Compound, Case, Theory, Remark, Final-state (screening) part of the Zn 2p3/2 shift (relative to the substrate's own line) [eV]
hydroxyl-covered wurtzite-type ZnO(0001) bearing 5.6 bridge-bonded OH groups per square nanometer, "surface Zn atom (bonded to 4 O; 1.4 Å below the adsorbate-free surface's top heavy atom) beside intact adsorbed SiMe3(NMe2), coverage 0.92 × 10¹⁴ cm⁻²", r2SCAN ΔSCF on r2SCAN+rVV10 geometries, "its lab check passed, but had no case like this; the slab has an unscreened polarization field; a bond of the surface opens", 0.13